- amorphous HfO2 with 6.7 OH per nm², tris(cyclopentadienyl)lanthanum adsorbed on a full inhibitor layer of butanethiol (bound by BuSH + OH* → C4H9S* + H2O; 3.3 per nm²), 1.19 nm² cell: transition-state theory on optB88-vdW//r2SCAN+rVV10 (remark: not checked against measurements; one patch of a glass that a learned potential made; with estimated vibrations) Arrhenius E_des for intact molecular desorption at 250 °C 1.36 eV, 150 °C rate constant for desorption as the intact molecule, as log10(k/s⁻¹) 2.9, 250 °C rate constant for desorption as the intact molecule, as log10(k/s⁻¹) 6.0, 350 °C rate constant for desorption as the intact molecule, as log10(k/s⁻¹) 8.1
- pristine Cu(111), reaction Ru(dmpd)2 → C14H21Ru* + H* (by C-H scission; Ru(dmpd)2 = bis(2,4-dimethylpentadienyl)ruthenium), simulation cell cross-section 1.48 nm²: RPBE//r2SCAN+rVV10 (remark: r2SCAN+rVV10 missed its lab check on barriers) Ea from the adsorbed state 1.62 eV, saddle-point energy relative to the isolated reactants 2.27 eV
- α-cristobalite SiO2(101) with 4.9 OCH3 per nm², reaction OMe* + RuO4 → RuO4(OMe)* (bound by one of its O in the place of that OMe), 1.63 nm² cell: optB88-vdW//r2SCAN+rVV10 (remark: not checked against measurements) energy change of reaction from isolated reactants to adsorbed products 0.53 eV
- Ru(0001)-(2×2)-O (0.25 ML, hcp sites), HfCl4 adsorbed on a full inhibitor layer of aniline (bound by aniline → C6H6N* + ½ H2; 4.0 per nm²), less one molecule per cell,, simulation cell cross-section 1.76 nm²: transition-state theory on r2SCAN+rVV10 (remark: not checked against measurements; with estimated vibrations) Arrhenius E_des for intact molecular desorption at 250 °C 2.14 eV, log₁₀ of the Arrhenius prefactor for desorption of the intact molecule, in s⁻¹, at 250 °C 17.3, 150 °C rate constant for desorption as the intact molecule, as log10(k/s⁻¹) -8.3, 250 °C rate constant for desorption as the intact molecule, as log10(k/s⁻¹) -3.4, 350 °C rate constant for desorption as the intact molecule, as log10(k/s⁻¹) -0.1
- bare TiN(100) slab, (1,3-cyclohexadiene)(p-cymene)ruthenium adsorbed on a full inhibitor layer of butanethiol (bound by BuSH → C4H9S* + ½ H2; 5.6 per nm²), less one molecule per cell,, simulation cell cross-section 1.78 nm²: r2SCAN+rVV10 (remark: not checked against measurements; the reference layer relaxed to a lower form) adsorption energy of the intact molecule, negative when bound -0.68 eV
- pristine W(110), reaction SiH3(NSi2H6) → SiH2(NSi2H6)* + H* at a full inhibitor layer of aniline (bound by aniline → C6H6N* + ½ H2; 2.7 per nm²), simulation cell cross-section 1.48 nm²: optB88-vdW//r2SCAN+rVV10 (remark: not checked against measurements; the inhibitors move aside, over an unknown barrier) energy change of reaction from isolated reactants to adsorbed products -2.04 eV